{"compound": "LaS2", "space_group": "Pnma", "method": "r²SCAN", "powder d [pm/V]": 0.00, "largest d with pump and harmonic polarised alike [pm/V]": 0.00}